Compound  Functional  Remark  Result
calcium fluoride (110)/hexaindium heptasulfide (101)  r2SCAN+rVV10  -  ideal work of separation 0.394 J m-2; closest atomic contact across the interface 2.24 Å; interface dipole potential -1.48 eV
aluminum nitride (11-20)/tin niobate (100)  r2SCAN+rVV10  -  ideal work of separation 1.02 J m-2; closest atomic contact across the interface 1.97 Å; interface dipole potential 1.25 eV
P42/mnm CrO2(100) on Pnma Fe3C(110), fit 2  r2SCAN+rVV10  -  ideal work of separation 2.57 J m-2; closest atomic contact across the interface 1.84 Å; work function of CrO2 minus that of Fe3C 2.12 eV
aluminum fluoride (01-12)/barium hexafluorotitanate (01-12)  r2SCAN+rVV10  -  ideal work of separation 1.28 J m-2; closest atomic contact across the interface 1.76 Å; interface dipole potential 2.83 eV
tantalum diantimonide (20-1)/magnesium oxide (100)  r2SCAN+rVV10  this method failed a lab check: work of separation  ideal work of separation 0.411 J m-2
rhenium(0001)/monoclinic molybdenum dioxide (10-1), lattice match 2  r2SCAN+rVV10  -  ideal work of separation 3.20 J m-2; closest atomic contact across the interface 2.08 Å; work function of Re minus that of MoO2 0.185 eV
P63mc Ru7B3(11-20) on P42/mnm ZnF2(100)  r2SCAN+rVV10  this method failed a lab check: work of separation  ideal work of separation 1.03 J m-2
F-43m CdTe(111)B on Imm2 SrSi6N8(010), fit 2  r2SCAN+rVV10  -  ideal work of separation 0.785 J m-2; closest atomic contact across the interface 2.22 Å; interface dipole potential 0.365 eV
magnesium bromide (0001)/CsS(010)  r2SCAN+rVV10  -  ideal work of separation 0.157 J m-2; closest atomic contact across the interface 3.38 Å; interface dipole potential -0.0939 eV
LaGeI homobilayer  r2SCAN+rVV10  -  W_sep 0.219 J m-2; interlayer shear stiffness 9.22 GPa/nm; vertical gap between the layers' outermost atomic centres 3.37 Å
TiN(001) on Zr-ended CaZrO3(010) (orthorhombic perovskite structure)  r2SCAN+rVV10  this method failed a lab check: a work of adhesion's change between two substrates  ideal work of separation 2.06 J m-2; W_adh (upper limit 2 × metal surface energy) 2.06 J m-2
antimony trisulfide (100)/ZrGeTe4(010)  r2SCAN+rVV10  -  ideal work of separation 0.370 J m-2; closest atomic contact across the interface 3.51 Å; interface dipole potential 0.189 eV